DFT results

| crystal | space group | case | method | formation energy per atom [eV atom⁻¹] | observed |
|---|---|---|---|---|---|
| Ga$_7$SbSe$_{20}$ | #8 | - | rev-vdW-DF2 | -0.3 | - |
| K$_6$PtSb$_2$ | #166 | - | r2SCAN+rVV10 | -0.5 | - |
| RuSi$_2$ | #64 | - | r2SCAN+rVV10 | -0.6 | RuSi2 (phase not stated): formation enthalpy = -16 kcal/mol (298 K) |
| In$_2$GaP$_3$ | #119 | - | r²SCAN | -0.4 | - |
| OF$_2$ | #41 | - | r2SCAN+rVV10 | 0.0 | - |
| NpGaGe2 | P4/mmm | - | r²SCAN | -0.4 | - |
| CuSn$_2$Sb$_3$ | #164 | - | r2SCAN+rVV10 | 0.1 | - |
| Sr2ScWO6 | R-3 | - | r2SCAN+U | -3.2 | - |
| NbTe3 | Cmcm | - | r²SCAN | -0.4 | - |
| YZn$_3$P$_3$ | #63 | no spin | r²SCAN | -0.7 | - |
| NbPdTe5 | Cmcm | - | vdW-DF-cx | -0.4 | - |
| Zn$_4$BeS$_5$ | #82 | - | HSE | -1.0 | - |
| Zr$_2$CoGe$_2$ | #12 | - | r²SCAN | -0.8 | - |
| Th$_3$OsTe$_2$ | #12 | - | r2SCAN+rVV10 | -1.1 | - |
| Ag$_{16}$PdSn$_7$Se$_{16}$S$_8$ | #1 | - | r2SCAN+rVV10 | -0.2 | - |
| CeNiCu | C2/m | - | r²SCAN | -0.2 | - |